Relaxed structures from a DFT study of interstitial H at the As core of the 30° Shockley partial in AlAs (F-43m)

They can include metastable forms and reference structures, such as a clean host or a free molecule. Learned potentials proposed many of the starting structures, and made any amorphous part.

The defect in the dipole's cell (Al288As288H, net moment 1 μB), relaxed in r2SCAN:
577
Lattice="21.4726 -19.6914 0.9582 20.3661 19.6914 -0.876 0 0 16.0645" pbc="T T T"
As 12.513 9.423 -0.379
Al 14.855 10.235 -0.255
Al 28.772 10.247 -0.312
As 17.221 6.142 -0.207
As 24.189 6.134 -0.176
Al 19.549 6.955 -0.173
Al 26.502 6.951 -0.231
As 19.519 9.413 -0.187
As 26.468 9.407 -0.233
Al 21.841 10.229 -0.181
As 14.877 12.696 -0.229
Al 17.213 13.512 -0.153
Al 24.159 13.509 -0.174
Al 24.262 3.678 -0.119
As 21.843 12.688 -0.145
As 17.276 15.97 -0.063
As 24.191 15.97 -0.097
Al 15.201 0.392 0.047
Al 22.073 0.401 0.028
Al 19.609 16.805 -0.04
As 12.937 -0.444 0.103
Al 26.908 -2.859 0.222
Al 12.982 -2.912 0.274
As 29.34 -6.946 0.38
As 31.692 -3.597 0.369
Al 10.739 -6.263 0.47
Al 31.67 -6.079 0.472
As 10.738 -3.849 0.478
As 8.403 -7.003 0.598
H 10.975 2.858 0.647
Al 6.131 -2.877 0.721
Al 34.047 -2.819 0.827
As 6.215 -0.403 0.878
Al 3.955 0.428 0.955
As 41.273 -0.423 1.066
Al 38.975 0.41 1.13
As 34.209 -0.376 1.226
As 4.227 2.884 1.204
Al 6.571 3.701 1.284
As 6.635 6.157 1.365
Al 34.543 3.748 1.476
As 34.585 6.197 1.511
As 32.236 3.021 1.634
Al 8.966 6.947 1.561
Al 11.346 10.269 1.609
As 13.713 6.146 1.708
Al 29.956 7.011 1.657
As 29.938 9.456 1.676
Al 13.912 3.702 1.823
Al 27.726 3.684 1.827
As 20.711 6.134 1.842
As 27.664 6.144 1.77
Al 23.029 6.95 1.832
Al 16.053 6.965 1.788
As 16.027 9.421 1.766
As 22.995 9.406 1.823
Al 18.358 10.234 1.82
Al 25.31 10.221 1.783
As 25.301 12.676 1.818
As 30.08 -0.429 1.918
As 18.464 2.861 1.893
As 25.423 2.86 1.893
Al 20.783 3.677 1.902
As 18.368 12.692 1.856
Al 20.693 13.513 1.873
Al 23.066 16.806 1.935
As 9.543 -0.6 1.997
As 23.259 -0.421 2.037
Al 25.564 0.404 2.003
As 11.657 2.692 2.036
As 20.744 15.972 1.96
As 16.31 -0.421 2.096
Al 18.612 0.406 2.051
As 18.755 -16.818 2.208
Al 21.068 -15.987 2.169
As 21.14 -13.526 2.245
Al 21.138 -6.148 2.249
As 21.081 -3.691 2.179
Al 16.43 -2.88 2.209
Al 23.397 -2.874 2.182
Al 11.774 0.217 2.153
Al 16.525 -12.691 2.307
Al 23.459 -12.703 2.252
As 16.531 -10.236 2.331
As 23.488 -10.244 2.279
Al 18.843 -9.421 2.284
Al 25.812 -9.426 2.322
As 18.823 -6.964 2.267
As 25.81 -6.967 2.293
Al 14.177 -6.164 2.347
As 14.13 -3.705 2.298
As 28.097 -3.686 2.27
Al 30.421 -2.829 2.305
Al 32.212 0.669 2.301
Al 28.137 -6.143 2.364
As 30.493 -10.271 2.462
Al 11.894 -9.447 2.461
As 11.878 -7 2.49
As 32.839 -6.945 2.511
Al 9.555 -2.971 2.455
Al 7.242 -6.2 2.62
Al 35.184 -6.157 2.728
As 7.252 -3.755 2.688
As 35.239 -3.698 2.815
Al 37.594 -2.886 2.91
Al 7.519 0.39 2.861
As 2.847 -0.419 2.967
Al 0.553 0.417 3.028
As 37.815 -0.432 3.115
Al 35.514 0.372 3.215
As 7.791 2.835 3.272
As 35.662 2.853 3.444
Al 33.431 6.996 3.539
As 10.177 6.089 3.583
As 12.513 9.418 3.639
Al 10.117 3.617 3.7
Al 31.143 3.825 3.675
As 31.102 6.257 3.662
Al 12.515 6.944 3.697
Al 28.781 10.244 3.701
As 28.888 2.859 3.824
As 17.219 6.136 3.813
As 24.194 6.136 3.838
Al 19.546 6.953 3.845
Al 26.505 6.958 3.782
As 19.519 9.411 3.83
As 26.472 9.414 3.781
Al 14.851 10.237 3.764
Al 21.841 10.229 3.835
As 14.869 12.701 3.79
Al 24.165 13.51 3.842
As 14.998 2.844 3.879
As 21.952 2.858 3.92
Al 17.318 3.679 3.901
Al 24.26 3.679 3.893
As 21.847 12.689 3.871
Al 17.204 13.512 3.866
As 24.21 15.973 3.921
As 26.69 -0.42 4.044
Al 22.098 0.403 4.033
Al 28.994 0.382 3.963
As 17.258 15.971 3.961
Al 19.59 16.804 3.979
As 19.799 -0.42 4.052
Al 15.13 0.384 4.096
As 22.216 -16.811 4.17
Al 17.596 -15.996 4.23
Al 24.543 -15.981 4.178
As 17.609 -3.699 4.212
As 24.576 -3.695 4.211
Al 19.914 -2.876 4.178
Al 26.897 -2.866 4.245
As 17.666 -13.531 4.299
As 24.619 -13.52 4.262
Al 19.979 -12.706 4.261
Al 26.947 -12.7 4.331
As 19.999 -10.245 4.289
As 26.991 -10.236 4.342
Al 15.374 -9.43 4.35
Al 22.318 -9.425 4.284
As 15.354 -6.977 4.338
As 22.306 -6.966 4.264
Al 17.661 -6.155 4.277
Al 24.629 -6.151 4.288
Al 12.973 -2.933 4.329
As 12.827 -0.484 4.253
As 13.068 -10.254 4.438
Al 29.325 -9.417 4.448
As 29.344 -6.943 4.395
As 31.706 -3.588 4.38
Al 10.7 -6.169 4.5
Al 31.674 -6.075 4.485
As 10.66 -3.698 4.52
As 8.397 -6.998 4.613
Al 6.165 -2.9 4.734
Al 34.083 -2.85 4.829
As 6.365 -0.431 4.876
Al 32.281 0.668 4.89
Al 4.053 0.416 4.965
As 41.212 -0.423 5.091
Al 38.916 0.412 5.163
As 4.251 2.876 5.215
As 34.418 -0.444 5.259
Al 6.595 3.689 5.277
As 6.654 6.152 5.377
Al 34.566 3.752 5.475
As 34.593 6.199 5.527
Al 8.993 6.948 5.56
Al 11.345 10.272 5.622
As 11.404 2.777 5.722
As 32.278 2.998 5.654
As 13.697 6.12 5.728
Al 29.95 7.015 5.688
As 29.937 9.456 5.698
Al 13.749 3.656 5.825
Al 27.716 3.686 5.816
As 27.659 6.146 5.783
Al 16.036 6.947 5.805
Al 23.032 6.949 5.847
As 16.02 9.408 5.779
As 22.995 9.405 5.839
Al 18.351 10.226 5.835
Al 25.31 10.215 5.8
As 25.296 12.669 5.838
As 18.488 2.859 5.921
As 25.414 2.86 5.906
Al 20.799 3.679 5.924
As 20.714 6.135 5.858
As 18.366 12.685 5.869
Al 20.69 13.508 5.886
Al 23.058 16.807 5.942
As 30.276 -0.363 5.961
Al 18.648 0.404 6.047
Al 25.532 0.404 6.033
As 20.74 15.969 5.967
As 16.359 -0.431 6.074
As 23.237 -0.424 6.064
As 18.74 -16.817 6.225
Al 21.057 -15.985 6.185
As 21.079 -3.693 6.201
Al 16.452 -2.889 6.217
Al 23.394 -2.876 6.2
As 21.134 -13.524 6.262
Al 16.53 -12.689 6.321
Al 23.454 -12.696 6.269
As 23.488 -10.236 6.295
Al 18.843 -9.421 6.302
Al 25.815 -9.418 6.34
As 18.823 -6.965 6.288
As 25.818 -6.957 6.309
Al 21.137 -6.149 6.267
As 14.163 -3.742 6.306
As 28.122 -3.665 6.281
Al 30.451 -2.792 6.317
Al 11.648 0.359 6.27
As 16.532 -10.235 6.351
Al 14.194 -6.193 6.359
Al 28.148 -6.127 6.378
As 30.494 -10.27 6.477
Al 11.898 -9.468 6.452
As 11.892 -7.027 6.452
As 32.836 -6.942 6.527
Al 7.24 -6.219 6.644
Al 9.544 -3.026 6.631
As 7.234 -3.773 6.729
Al 35.18 -6.155 6.754
As 35.225 -3.696 6.857
Al 37.577 -2.878 6.937
As 2.842 -0.416 6.936
Al 0.551 0.42 7.009
Al 7.355 0.43 6.978
As 37.762 -0.42 7.17
As 9.532 -0.616 7.256
Al 35.462 0.434 7.302
As 7.774 2.858 7.298
As 35.659 2.892 7.472
Al 10.158 3.608 7.639
As 10.17 6.089 7.598
Al 33.428 6.994 7.555
Al 31.121 3.759 7.667
As 31.111 6.209 7.669
Al 12.505 6.947 7.706
As 12.512 9.421 7.652
Al 28.773 10.235 7.721
As 28.854 2.884 7.83
As 17.22 6.141 7.826
Al 26.503 6.947 7.801
As 19.516 9.41 7.846
As 26.468 9.403 7.799
Al 14.851 10.232 7.777
As 14.876 12.693 7.803
Al 29.029 0.435 7.913
As 14.974 2.854 7.852
As 21.958 2.856 7.944
Al 17.295 3.687 7.898
Al 24.266 3.677 7.915
As 24.19 6.133 7.857
Al 19.547 6.954 7.859
Al 21.838 10.225 7.851
As 21.836 12.683 7.888
Al 17.209 13.51 7.879
Al 24.152 13.499 7.858
As 24.171 15.958 7.935
As 26.728 -0.41 8.032
As 17.269 15.968 7.969
Al 19.6 16.804 7.992
As 19.781 -0.419 8.084
Al 15.243 0.408 8.072
Al 22.084 0.401 8.063
As 22.217 -16.81 8.178
Al 24.546 -15.98 8.182
As 17.605 -3.697 8.237
As 24.584 -3.688 8.225
Al 19.911 -2.875 8.2
As 12.998 -0.47 8.152
Al 17.6 -15.988 8.252
As 17.667 -13.525 8.318
As 24.621 -13.519 8.271
Al 19.979 -12.702 8.278
Al 26.954 -12.708 8.337
As 20.002 -10.242 8.306
Al 22.319 -9.421 8.301
As 22.31 -6.963 8.281
Al 17.657 -6.155 8.298
Al 24.632 -6.145 8.302
Al 13.019 -2.937 8.316
Al 26.907 -2.858 8.253
As 26.991 -10.243 8.357
Al 15.368 -9.436 8.372
As 15.35 -6.982 8.367
As 29.339 -6.945 8.411
As 31.691 -3.595 8.4
As 13.055 -10.246 8.459
Al 29.323 -9.419 8.46
Al 10.749 -6.315 8.499
Al 31.669 -6.078 8.502
As 10.781 -3.903 8.505
As 8.404 -7.015 8.629
Al 6.106 -2.904 8.75
Al 34.046 -2.818 8.859
As 6.144 -0.429 8.902
Al 3.902 0.441 8.994
As 41.256 -0.424 9.098
Al 38.963 0.411 9.161
As 4.225 2.888 9.234
As 34.21 -0.376 9.258
Al 6.585 3.686 9.294
As 6.646 6.15 9.398
Al 34.543 3.747 9.51
As 34.585 6.195 9.547
Al 8.988 6.947 9.567
Al 11.344 10.273 9.635
As 11.447 2.812 9.678
As 32.236 3.02 9.667
As 13.708 6.14 9.735
Al 29.956 7.007 9.691
As 29.94 9.452 9.711
As 9.596 -0.622 9.803
Al 13.769 3.681 9.818
As 27.664 6.143 9.803
Al 16.042 6.958 9.82
As 16.023 9.416 9.797
Al 25.312 10.22 9.816
As 25.302 12.676 9.849
As 18.466 2.862 9.927
As 25.425 2.859 9.928
Al 20.784 3.679 9.937
Al 27.728 3.683 9.861
As 20.712 6.135 9.874
Al 23.03 6.95 9.864
As 22.996 9.407 9.855
Al 18.354 10.231 9.852
As 18.365 12.689 9.889
Al 20.689 13.509 9.906
As 30.08 -0.428 9.951
Al 25.567 0.404 10.038
As 20.734 15.968 9.991
Al 23.053 16.801 9.968
As 16.329 -0.418 10.125
As 23.262 -0.421 10.075
Al 11.79 0.39 10.075
Al 18.625 0.408 10.083
As 18.748 -16.817 10.239
Al 21.058 -15.984 10.197
As 21.085 -3.692 10.217
Al 16.447 -2.878 10.242
Al 23.4 -2.874 10.216
As 21.135 -13.524 10.276
Al 16.526 -12.694 10.341
Al 23.455 -12.7 10.281
As 23.485 -10.24 10.311
Al 18.844 -9.423 10.319
As 18.826 -6.966 10.304
As 25.809 -6.963 10.325
Al 21.14 -6.148 10.283
As 14.153 -3.716 10.338
As 28.097 -3.683 10.301
Al 30.421 -2.828 10.337
Al 32.212 0.669 10.335
As 16.533 -10.239 10.369
Al 25.81 -9.422 10.351
Al 14.187 -6.176 10.382
Al 28.136 -6.139 10.393
Al 9.572 -3.027 10.437
As 30.492 -10.268 10.491
Al 11.9 -9.464 10.494
As 11.891 -7.021 10.522
As 32.839 -6.942 10.542
Al 7.246 -6.205 10.65
As 7.256 -3.755 10.708
Al 35.184 -6.156 10.759
As 35.239 -3.697 10.848
Al 7.495 0.396 10.791
Al 37.592 -2.886 10.944
As 2.812 -0.424 10.998
Al 0.528 0.419 11.06
As 37.813 -0.432 11.151
Al 35.513 0.372 11.25
As 7.807 2.822 11.287
As 35.661 2.853 11.478
Al 10.173 3.605 11.585
As 10.175 6.089 11.605
Al 33.432 6.997 11.576
Al 31.145 3.825 11.709
As 31.103 6.258 11.696
Al 12.509 6.952 11.711
As 12.513 9.424 11.666
Al 28.781 10.248 11.734
As 17.218 6.137 11.841
Al 26.506 6.96 11.815
As 26.473 9.416 11.814
Al 14.851 10.239 11.792
As 14.869 12.702 11.822
As 14.953 2.859 11.866
As 28.89 2.86 11.858
Al 17.285 3.68 11.915
Al 24.261 3.68 11.927
As 24.194 6.137 11.871
Al 19.546 6.953 11.875
As 19.519 9.411 11.861
Al 21.841 10.229 11.867
As 21.848 12.689 11.902
Al 17.205 13.513 11.899
Al 24.166 13.51 11.873
As 24.212 15.973 11.945
Al 28.995 0.383 11.997
As 21.952 2.859 11.953
As 17.258 15.972 11.995
Al 19.59 16.804 12.014
As 19.797 -0.419 12.092
As 26.692 -0.419 12.079
Al 15.118 0.405 12.097
Al 22.096 0.403 12.07
As 22.202 -16.81 12.197
Al 24.525 -15.976 12.195
As 24.577 -3.694 12.246
Al 19.915 -2.874 12.214
As 12.806 -0.431 12.177
Al 17.595 -15.996 12.264
As 17.666 -13.532 12.334
As 24.615 -13.517 12.29
Al 19.978 -12.706 12.294
Al 26.945 -12.696 12.346
As 20 -10.245 12.324
Al 22.318 -9.424 12.317
As 22.307 -6.966 12.299
Al 17.662 -6.153 12.313
Al 24.629 -6.15 12.321
As 17.61 -3.696 12.251
Al 12.965 -2.894 12.325
Al 26.898 -2.866 12.278
As 26.989 -10.233 12.37
Al 15.374 -9.43 12.387
As 15.355 -6.976 12.379
As 29.342 -6.935 12.424
As 31.706 -3.586 12.413
As 13.069 -10.253 12.479
Al 29.32 -9.407 12.467
Al 10.705 -6.17 12.512
Al 31.674 -6.073 12.516
As 10.667 -3.698 12.514
As 8.4 -6.992 12.645
Al 6.167 -2.898 12.759
As 6.37 -0.43 12.84
Al 34.084 -2.849 12.862
Al 32.282 0.668 12.924
Al 4.053 0.409 12.965
As 41.211 -0.423 13.132
Al 38.915 0.411 13.201
As 4.22 2.872 13.228
As 34.419 -0.444 13.294
Al 6.55 3.684 13.252
As 6.645 6.149 13.394
Al 34.567 3.753 13.51
Al 8.974 6.981 13.549
As 34.593 6.201 13.564
Al 11.348 10.276 13.649
As 11.426 2.792 13.668
As 32.279 2.999 13.688
As 13.707 6.14 13.744
Al 29.95 7.02 13.721
As 29.937 9.463 13.732
Al 13.76 3.686 13.837
Al 27.717 3.689 13.849
As 27.66 6.149 13.816
Al 16.047 6.957 13.834
As 16.023 9.415 13.81
Al 25.312 10.221 13.833
As 18.47 2.861 13.937
As 25.415 2.861 13.939
As 20.713 6.135 13.889
Al 23.032 6.95 13.879
As 22.996 9.407 13.871
Al 18.356 10.23 13.867
As 18.37 12.689 13.901
As 25.301 12.676 13.869
Al 20.695 13.512 13.918
As 30.278 -0.363 13.994
Al 20.787 3.678 13.951
As 20.749 15.972 13.999
Al 23.071 16.809 13.974
As 16.323 -0.42 14.097
As 23.235 -0.423 14.099
Al 18.622 0.406 14.076
Al 25.531 0.404 14.067
Al 21.056 -15.985 14.219
As 21.078 -3.692 14.236
Al 16.433 -2.878 14.244
Al 23.393 -2.876 14.235
Al 11.63 0.357 14.195
As 18.74 -16.818 14.258
As 21.134 -13.524 14.294
Al 23.453 -12.697 14.299
As 23.489 -10.237 14.328
Al 18.844 -9.42 14.337
As 18.822 -6.963 14.323
As 25.819 -6.956 14.342
Al 21.136 -6.149 14.302
As 14.136 -3.711 14.323
As 28.123 -3.664 14.315
Al 16.531 -12.688 14.357
As 16.533 -10.233 14.387
Al 25.814 -9.417 14.37
Al 14.181 -6.168 14.385
Al 28.148 -6.127 14.411
Al 30.452 -2.792 14.35
As 30.489 -10.247 14.499
Al 11.894 -9.449 14.487
As 11.88 -7.003 14.488
As 32.837 -6.94 14.56
Al 9.551 -2.973 14.61
Al 7.242 -6.2 14.677
Al 35.181 -6.154 14.785
As 7.244 -3.754 14.754
As 35.227 -3.695 14.89
Al 7.41 0.379 14.947
Al 37.579 -2.878 14.971
As 9.584 -0.589 15.012
As 2.869 -0.414 14.962
Al 0.572 0.417 15.041
As 37.764 -0.421 15.208
Al 9.908 3.783 15.235
Al 35.465 0.434 15.337
As 7.671 2.842 15.298
As 35.662 2.891 15.506
As 10.16 6.16 15.619
Al 33.426 7.003 15.587
Al 31.121 3.761 15.699
As 31.111 6.212 15.701
Al 12.535 6.952 15.726
Al 29.029 0.436 15.946
As 14.973 2.849 15.867
As 28.854 2.885 15.863
Al 17.297 3.686 15.924
As 21.951 2.857 15.971
As 19.765 -0.417 16.111
As 26.728 -0.41 16.064
As 22.22 -16.812 16.21
Al 24.548 -15.982 16.216
Al 19.9 -2.873 16.23
Al 17.604 -15.989 16.287
As 24.621 -13.522 16.301
Al 19.981 -12.703 16.312
As 20.004 -10.243 16.339
Al 22.321 -9.423 16.334
As 22.311 -6.964 16.314
Al 17.649 -6.149 16.328
Al 24.633 -6.146 16.336
As 17.59 -3.691 16.265
As 24.585 -3.689 16.258
As 17.669 -13.526 16.351
Al 26.95 -12.708 16.359
As 26.991 -10.244 16.387
Al 15.363 -9.424 16.401
As 15.338 -6.968 16.393
As 13.05 -10.234 16.491
Al 29.321 -9.419 16.494
